double perovskite barium indium niobate / DFT (PBEsol) / magnetic moment 0.00 μB per atom
YPd₂Ge₂ (space group I4/mmm) / r2SCAN meta-GGA / share of sunlight that a flat surface absorbs 41 % / plasmonic quality −ε1/ε2 at 633 nm 0.40 / reflectance at 633 nm 55 % / transmittance of daylight through a film 10 nm thick 45 % / contrast of the reflectance between polarisations at 633 nm 24 points / ratio of the second-greatest to the greatest of the three principal plasma energies 0.67